Simulation summary

Calculations on SiClCH₂CHCH₂/CoSi(100) with mixed Co/Si termination with rev-vdW-DF2 yield a shortest C-Co distance (adsorbate C, surface Co) of 2.06 Å, a shortest Si-Co distance (adsorbate Si, surface Co) of 2.28 Å, a minimum Si-Si bond length between adsorbate and surface of 2.65 Å, a shortest Cl-Co distance (adsorbate Cl, surface Co) of 2.48 Å, a max. C-C bond length (adsorbate) of 1.50 Å and a C–Si bond length in the adsorbate of 1.93 Å. Calculations on CCHCHCHC/CoAl(110) with mixed Al/Co termination with rev-vdW-DF2 yield a shortest C-Co distance (adsorbate C, surface Co) of 1.86 Å, a shortest C-Al distance (adsorbate C, surface Al) of 2.36 Å, a r(C–C) within the adsorbate of 1.40 Å and a max. C-H bond length (adsorbate) of 1.10 Å. Calculations on hexafluoroacetylacetone (enol) adsorbed on bare Co(0001) (coverage 0.68 × 10¹⁴ cm⁻², molecular state) with r2SCAN+rVV10 yield a shortest adsorbate–surface C–Co distance of 1.95 Å, a shortest adsorbate–surface O–Co distance of 2.03 Å, a largest-magnitude change in C-O bond length on adsorption (signed) of 0.137 Å, a largest change in d(C–C) from the free to the adsorbed molecule of 0.094 Å and a largest-magnitude change in O-H bond length on adsorption (signed) of -0.038 Å.